Simulation summary

Mo₂Si (space group I4/mcm, #140) was studied in r²SCAN, where its field gradient Vzz (Mo) equals 4.30 ×10²¹ V/m², its field gradient's asymmetry (Mo) equals 0.92, its quadrupole coupling size (Mo) equals 2.29 MHz, its highest NQR line (Mo) equals 0.613 MHz, its field gradient Vzz (Si) equals 3.52 ×10²¹ V/m² and its field gradient's asymmetry (Si) equals 0.00. Na₂CuVF₇ (space group Pnma, #62) was studied in r²SCAN+U, where its field gradient Vzz (Cu) equals -22.4 ×10²¹ V/m², its field gradient's asymmetry (Cu) equals 0.06, its quadrupole coupling size (Cu) equals 119 MHz, its highest NQR line (Cu) equals 59.7 MHz, its field gradient Vzz (V) equals -8.66 ×10²¹ V/m² and its field gradient's asymmetry (V) equals 0.68. Gd₂Ru₃Ge₅ (space group Ibam, #72) was studied in r²SCAN, where its field gradient Vzz (Gd) equals 6.78 ×10²¹ V/m², its field gradient's asymmetry (Gd) equals 0.36, its quadrupole coupling size (Gd) equals 208 MHz and its highest NQR line (Gd) equals 106 MHz. TlCuNpTe₃ (space group Cmcm, #63) was studied in r²SCAN+rVV10, where its field gradient Vzz (Tl) equals -4.23 ×10²¹ V/m², its field gradient's asymmetry (Tl) equals 0.59, its field gradient Vzz (Cu) equals -0.25 ×10²¹ V/m², its field gradient's asymmetry (Cu) equals 0.67, its quadrupole coupling size (Cu) equals 1.33 MHz and its highest NQR line (Cu) equals 0.715 MHz. Sr₂Sc₂Bi₂As (space group I4/mmm, #139) was studied in r²SCAN+rVV10, where its field gradient Vzz (As) equals 6.76 ×10²¹ V/m², its field gradient's asymmetry (As) equals 0.00, its quadrupole coupling size (As) equals 50.8 MHz and its highest NQR line (As) equals 25.4 MHz. Within r²SCAN, Sb₃O₄F (space group P2/c, #13) is found to have a field gradient Vzz (F) of -4.76 ×10²¹ V/m² and a field gradient's asymmetry (F) of 0.80. RaSrCo₂O₆ (space group Amm2, #38) was studied in r²SCAN+U, where its field gradient Vzz (Ra) equals 31.1 ×10²¹ V/m², its field gradient's asymmetry (Ra) equals 0.28, its field gradient Vzz (Sr) equals 5.31 ×10²¹ V/m², its field gradient's asymmetry (Sr) equals 0.13, its quadrupole coupling size (Sr) equals 39.1 MHz and its highest NQR line (Sr) equals 6.52 MHz. Li₄MgN₃H₃ (space group Imm2, #44) was studied in r²SCAN, where its field gradient Vzz (Mg) equals -1.35 ×10²¹ V/m², its field gradient's asymmetry (Mg) equals 0.61, its quadrupole coupling size (Mg) equals 6.49 MHz and its highest NQR line (Mg) equals 1.83 MHz. Within r²SCAN, BaPd4P2 (space group Cmmm) is found to have a field gradient Vzz (Ba) of -10.1 ×10²¹ V/m², a field gradient's asymmetry (Ba) of 0.09, a quadrupole coupling size (Ba) of 57.4 MHz, a highest NQR line (Ba) of 28.7 MHz, a field gradient Vzz (P) of -0.25 ×10²¹ V/m² and a field gradient's asymmetry (P) of 0.28. LaYSb (space group I4/mmm, #139) was studied in r²SCAN+rVV10, where its field gradient Vzz (La) equals -23.0 ×10²¹ V/m², its field gradient's asymmetry (La) equals 0.36, its quadrupole coupling size (La) equals 115 MHz, its highest NQR line (La) equals 24.2 MHz, its field gradient Vzz (Y) equals -3.95 ×10²¹ V/m² and its field gradient's asymmetry (Y) equals 0.00. Li₄PtGeO₆ (space group C2, #5) was studied in r²SCAN, where its field gradient Vzz (Ge) equals 1.67 ×10²¹ V/m², its field gradient's asymmetry (Ge) equals 0.69, its quadrupole coupling size (Ge) equals 7.92 MHz and its highest NQR line (Ge) equals 1.27 MHz. C₆H₁₃Cl₃CoN₂ (space group P2₁, #4) was studied in r²SCAN+rVV10, where its field gradient Vzz (Co) equals -4.32 ×10²¹ V/m², its field gradient's asymmetry (Co) equals 0.35, its quadrupole coupling size (Co) equals 43.8 MHz and its highest NQR line (Co) equals 9.28 MHz. Within r²SCAN+rVV10, RbLaI₄ (space group C2/c, #15) is found to have a field gradient Vzz (Rb) of 2.70 ×10²¹ V/m², a field gradient's asymmetry (Rb) of 0.58, a quadrupole coupling size (Rb) of 8.72 MHz, a highest NQR line (Rb) of 4.60 MHz, a field gradient Vzz (La) of 2.78 ×10²¹ V/m² and a field gradient's asymmetry (La) of 0.62. Within r²SCAN, Zr₂NbAl (space group Cmcm, #63) is found to have a field gradient Vzz (Zr) of 3.93 ×10²¹ V/m², a field gradient's asymmetry (Zr) of 0.28, a quadrupole coupling size (Zr) of 16.7 MHz, a highest NQR line (Zr) of 4.94 MHz, a field gradient Vzz (Nb) of -2.27 ×10²¹ V/m² and a field gradient's asymmetry (Nb) of 0.34. Li₂CaCeBr₈ (space group P1̄, #2) was studied in r²SCAN+rVV10, where its field gradient Vzz (Li) equals 0.067 ×10²¹ V/m², its field gradient's asymmetry (Li) equals 0.62, its quadrupole coupling size (Li) equals 0.065 MHz, its highest NQR line (Li) equals 0.034 MHz, its field gradient Vzz (Ca) equals -2.05 ×10²¹ V/m² and its field gradient's asymmetry (Ca) equals 0.70. Within r²SCAN, AgMn(SeO4)2 (space group P-1) is found to have a field gradient Vzz (Se) of -7.35 ×10²¹ V/m² and a field gradient's asymmetry (Se) of 0.63. Sm3Co4Sn13 (space group Pm-3n) was studied in r²SCAN, where its field gradient Vzz (Co) equals 1.23 ×10²¹ V/m², its field gradient's asymmetry (Co) equals 0.00, its quadrupole coupling size (Co) equals 12.5 MHz and its highest NQR line (Co) equals 2.67 MHz. Within r²SCAN+rVV10, RbLaCdSe₃ (space group Cmcm, #63) is found to have a field gradient Vzz (Rb) of 0.46 ×10²¹ V/m², a field gradient's asymmetry (Rb) of 0.80, a quadrupole coupling size (Rb) of 1.50 MHz, a highest NQR line (Rb) of 0.826 MHz, a field gradient Vzz (La) of 5.66 ×10²¹ V/m² and a field gradient's asymmetry (La) of 0.72. C₁₄H₁₃CuN₃OS (space group P1̄, #2) was studied in r²SCAN+rVV10, where its field gradient Vzz (Cu) equals -4.81 ×10²¹ V/m², its field gradient's asymmetry (Cu) equals 0.87, its quadrupole coupling size (Cu) equals 25.6 MHz, its highest NQR line (Cu) equals 14.3 MHz, its field gradient Vzz (O) equals 11.8 ×10²¹ V/m² and its field gradient's asymmetry (O) equals 0.55. Within r²SCAN, Hg₄CdF₁₀ (space group I4/m, #87) is found to have a field gradient Vzz (Cd) of -0.011 ×10²¹ V/m² and a field gradient's asymmetry (Cd) of 0.00. V₃NiP₄ (space group Pm, #6) was studied in r²SCAN, where its field gradient Vzz (Ni) equals -1.71 ×10²¹ V/m², its field gradient's asymmetry (Ni) equals 0.74, its quadrupole coupling size (Ni) equals 6.69 MHz and its highest NQR line (Ni) equals 3.64 MHz. Within r²SCAN+rVV10, NaGe3SbTe5 (space group R3m) is found to have a field gradient Vzz (Na) of -0.21 ×10²¹ V/m², a field gradient's asymmetry (Na) of 0.00, a quadrupole coupling size (Na) of 0.538 MHz, a highest NQR line (Na) of 0.269 MHz, a field gradient Vzz (Sb) of 3.26 ×10²¹ V/m² and a field gradient's asymmetry (Sb) of 0.00. Within r²SCAN, La4Ge3Si (space group Pmm2) is found to have a field gradient Vzz (Si) of -3.85 ×10²¹ V/m² and a field gradient's asymmetry (Si) of 0.69. Pd₃Ge (space group Pm3̄m, #221) was studied in r²SCAN, where its field gradient Vzz (Pd) equals -8.66 ×10²¹ V/m², its field gradient's asymmetry (Pd) equals 0.00, its quadrupole coupling size (Pd) equals 138 MHz, its highest NQR line (Pd) equals 41.4 MHz and its field gradient Vzz (Ge) equals 0.00 ×10²¹ V/m². Ba4Pd (space group C2/c) was studied in r²SCAN+rVV10, where its field gradient Vzz (Pd) equals 0.93 ×10²¹ V/m², its field gradient's asymmetry (Pd) equals 0.07, its quadrupole coupling size (Pd) equals 14.9 MHz and its highest NQR line (Pd) equals 4.46 MHz. Mg₄Zn₂In (space group R3̄m, #166) was studied in r²SCAN, where its field gradient Vzz (Zn) equals 0.67 ×10²¹ V/m², its field gradient's asymmetry (Zn) equals 0.00, its quadrupole coupling size (Zn) equals 1.98 MHz, its highest NQR line (Zn) equals 0.593 MHz, its field gradient Vzz (In) equals 1.56 ×10²¹ V/m² and its field gradient's asymmetry (In) equals 0.00. SrCaSe2 (space group R-3m) was studied in r²SCAN+rVV10, where its field gradient Vzz (Sr) equals -0.74 ×10²¹ V/m², its field gradient's asymmetry (Sr) equals 0.00, its quadrupole coupling size (Sr) equals 5.42 MHz, its highest NQR line (Sr) equals 0.904 MHz, its field gradient Vzz (Ca) equals 0.27 ×10²¹ V/m² and its field gradient's asymmetry (Ca) equals 0.00. Zr₃TiC₂Sb₂ (space group P3m1, #156) was studied in r²SCAN, where its field gradient Vzz (Ti) equals 0.69 ×10²¹ V/m², its field gradient's asymmetry (Ti) equals 0.00, its quadrupole coupling size (Ti) equals 4.11 MHz and its highest NQR line (Ti) equals 0.881 MHz. Within r²SCAN+U+rVV10, AgPb2MnCl8 (space group P2/m) is found to have a field gradient Vzz (Ag) of 3.70 ×10²¹ V/m², a field gradient's asymmetry (Ag) of 0.47, a field gradient Vzz (Pb) of 2.32 ×10²¹ V/m², a field gradient's asymmetry (Pb) of 0.06, a field gradient Vzz (Mn) of 1.01 ×10²¹ V/m² and a field gradient's asymmetry (Mn) of 0.79. Sc5Cu2Bi (space group I4/mcm) was studied in r²SCAN, where its field gradient Vzz (Cu) equals 4.18 ×10²¹ V/m², its field gradient's asymmetry (Cu) equals 0.28, its quadrupole coupling size (Cu) equals 22.2 MHz, its highest NQR line (Cu) equals 11.3 MHz, its field gradient Vzz (Bi) equals -13.2 ×10²¹ V/m² and its field gradient's asymmetry (Bi) equals 0.00. Ca₂Au₂Zn₃ (space group C2/m, #12) was studied in r²SCAN, where its field gradient Vzz (Ca) equals -1.58 ×10²¹ V/m², its field gradient's asymmetry (Ca) equals 0.71, its quadrupole coupling size (Ca) equals 1.56 MHz and its highest NQR line (Ca) equals 0.316 MHz. Within r²SCAN+rVV10, C₁₀H₉NO₅S (space group P1̄, #2) is found to have a field gradient Vzz (N) of -9.85 ×10²¹ V/m², a field gradient's asymmetry (N) of 0.17, a quadrupole coupling size (N) of 4.87 MHz, a highest NQR line (N) of 3.86 MHz, a field gradient Vzz (S) of 5.81 ×10²¹ V/m² and a field gradient's asymmetry (S) of 0.19.